aqueous [Cu(OH)2(H2O)3] complex, square pyramidal, doublet / B3LYP-D4/C-PCM with no outer waters / O–H bond length of the H with the most positive partial charge 0.971 Å / zero point energy EZP 254.4 kJ mol⁻¹ / number of atoms directly bonded to the copper atom 5
a-InGaZnO (In:Ga:Zn = 2:1:1), In atom (bonded to 5 O and 1 H; to 6 O without the defect; 2.36 Å from the defect) at an O vacancy holding two H (charge +2; as one H on metal and a hydroxyl; the missing O was bonded to 3 In and 1 Zn; nearest metals Zn at 1.8 Å, In at 2.1 Å, In at 2.4 Å, In at 2.4 Å and Ga at 3.8 Å) / DFT-r2SCAN (remark: not checked against measurements; a learned potential made the glass; without the cell's charged background, about 0.2 eV higher per unit of positive charge; with the core hole its sign may differ) / ΔEB(In 1s, initial state) with respect to the pristine-film In average 0.60 eV / change in the atom's initial-state In 1s binding energy on introducing the defect 0.46 eV